Computed values

Ag6CdGa (P4/mmm, #123) by GGA-PBEsol → E_f -0.05 eV atom⁻¹
MoAl5 (R-3c, #167) by AM05 (remark: doubtful: it includes the strain energy of another functional's geometry) → E_f -0.23 eV atom⁻¹
K2Mg2SbBi (P4mm, #99) by LDA → E_f -0.61 eV atom⁻¹
Cd3HfRh8 (P3m1, #156) by BEEF-vdW → E_f -0.20 eV atom⁻¹
Mn5FeAu2N2 (I4/mmm) by r²SCAN → E_f -0.46 eV atom⁻¹
HfV2N (P4/nmm, #129) by r²SCAN-L → E_f -0.96 eV atom⁻¹
AlInGa2PSb3 (P1, #1), P1-ordered, unlike-pair fraction 83% by LDA → E_f -0.15 eV atom⁻¹
Ni5CuSi4 (P4/mmm, #123) by MACE-MPA-0 (machine-learned potential) → E_f -0.32 eV atom⁻¹
CaCu2Si2 (I4/mmm) by OFR2 (remark: doubtful: it includes the strain energy of another functional's geometry) → E_f -0.42 eV atom⁻¹
MnAl4 (I4/m, #87) by HSE06 (remark: doubtful) → E_f -0.04 eV atom⁻¹; vs experiment: MnAl4 (phase not stated): formation enthalpy = -20.6 kcal/mol (298 K)
SrPd2SnP (I4mm) by GGA-PBEsol → E_f -0.79 eV atom⁻¹
NiPSiO (Pmc21, #26) by r²SCAN → E_f -1.03 eV atom⁻¹
ordered Zr0.375Ti0.625Si (Pm, #6) by HSE06 (remark: doubtful: it includes the strain energy of another functional's geometry) → E_f -0.88 eV atom⁻¹
ScPt6Ag (P4/mmm) by GGA-PBEsol → E_f -0.52 eV atom⁻¹
Co4Mo3 (I4/mmm, #139) by GGA-PBEsol → E_f 0.12 eV atom⁻¹
Sr2Ti3O8 (C2/m, #12) by MACE-MPA-0 (machine-learned potential) → E_f -3.25 eV atom⁻¹
Zr3Cr2C2N3 (I4mm) by revTPSS (remark: doubtful: it includes the strain energy of another functional's geometry) → E_f -0.93 eV atom⁻¹
Au3Sn (Fm-3m) by TM → E_f -0.05 eV atom⁻¹
MgHg3TeSe3 (Cm, #8) by rMS-RPBEl (remark: doubtful: it includes the strain energy of another functional's geometry) → E_f -0.40 eV atom⁻¹
Co3Ni5Ge4 (P3m1, #156) by revTPSS (remark: doubtful: it includes the strain energy of another functional's geometry) → E_f -0.31 eV atom⁻¹
KCrS2O8 (P-3, #147) by r²SCAN → E_f -1.89 eV atom⁻¹; vs experiment: KCrS2O8 (phase not stated): formation enthalpy = -562 kcal/mol, or -2.03 eV/atom (298 K)
RuTa3 (P21/m, #11) by r²SCAN+rVV10 (remark: doubtful: it includes the strain energy of another functional's geometry) → E_f -0.22 eV atom⁻¹
Ga2AlAs2Sb (P3m1) by HSE06 → E_f -0.39 eV atom⁻¹
PtVMoS6 (Cm, #8) by rev-vdW-DF2 → E_f -0.75 eV atom⁻¹
Ga2B3NAs4 (R3m) by r²SCAN → E_f 0.22 eV atom⁻¹
Ca4Hf3O10 (I4/mmm) by N12 → E_f -3.16 eV atom⁻¹
LaZnGe2 (P21/m, #11) by GGA-PBEsol → E_f -0.59 eV atom⁻¹
Al2SeSCl2 (Pm, #6) by r²SCAN+D3(BJ) → E_f -1.44 eV atom⁻¹
Mn2GaS4 (Fd-3m) by MACE-MPA-0 (machine-learned potential) (remark: not the ground state) → E_f -0.62 eV atom⁻¹
Au5AgP (P4/mmm, #123) by GGA-PBEsol → E_f 0.06 eV atom⁻¹
tetragonal manganese mononitride by RPA@PBEsol (remark: doubtful: it includes the strain energy of another functional's geometry) → E_f -0.27 eV atom⁻¹
NbWRu2Ni2 (Imm2, #44) by r²SCAN → E_f 0.02 eV atom⁻¹